compound, symmetry, functional, result
tetragonal KLiTe, "P4/nmm, no. 129", r2SCAN+rVV10 shifted to the HSE06 gap, n_∞ 2.10; high-frequency relative permittivity 4.43; RI at 589 nm 2.22; Δn(λ → ∞) 0.004; refractive-index anisotropy at 589 nm 0.006; Abbe's number 12
GdErH2Br4, P-6m2, r2SCAN+rVV10 shifted to the HSE06 gap, n_∞ 2.03; high-frequency relative permittivity 4.13; RI at 589 nm 2.08; Δn(λ → ∞) 0.062; refractive-index anisotropy at 589 nm 0.072; Abbe's number 32
La5AgTe8, I-4, r2SCAN+rVV10 shifted to the HSE06 gap, n_∞ 3.25; high-frequency relative permittivity 10.6; RI at 589 nm 4.28; Δn(λ → ∞) 0.043; refractive-index anisotropy at 589 nm 0.247; threshold energy for direct absorption of 1 per micrometer 1.78 eV
monoclinic Tl2MnPa2S6, "C2/m, no. 12", r2SCAN+rVV10 shifted to the HSE06 gap, n_∞ 2.47; high-frequency relative permittivity 6.08; RI at 589 nm 2.67; Δn(λ → ∞) 0.085; refractive-index anisotropy at 589 nm 0.373; threshold energy for direct absorption of 1 per micrometer 1.79 eV